substitutional N at the O site in low-density amorphous InGaZnO4 (ρ = 5.24 g/cm³), charge +1, as N bonded to an O, with O bonded to Ga at 1.87 Å, In at 2.18 Å, and N bonded to Zn at 1.92 Å, In at 2.10 Å, Zn at 2.11 Å | r2SCAN meta-GGA (remark: a learned potential made the glass; the holes would rather be in the valence band) | oxygen–nitrogen bond length 1.505 Å | harmonic frequency of the defect's highest localized mode with the host clamped 822 cm^-1 | atoms-in-molecules (AIM) charge on that oxygen atom -0.91 e | atoms-in-molecules (AIM) charge on that nitrogen atom -0.85 e